First-principles data

Zr2SSe2Te [P3m1, #156]; r2SCAN (remark: doubtful: it includes the strain energy of another functional's geometry); ΔHf: -1.50 eV/atom